First-principles data

Calculations on a surface Co atom (bonded to 9 Co, and to Mg of the adsorbate; level with the adsorbate-free surface's top heavy atom; one of 3 alike) beside reacted MgCp2 (split into C5H5Mg (on Co) and C5H5 (on Co)) on clean Co(0001) surface (surface coverage 1.19 nm⁻²) with PBEsol ΔSCF on r2SCAN+rVV10 geometries (remark: its lab check passed, but had no case like this; its calibration, in a metal, may not carry over; other products may be lower; about the mean of a spin-split line) yield a core-level Co 2p3/2 binding energy (from the Fermi level, calibrated to one measured line) of 778.22 eV.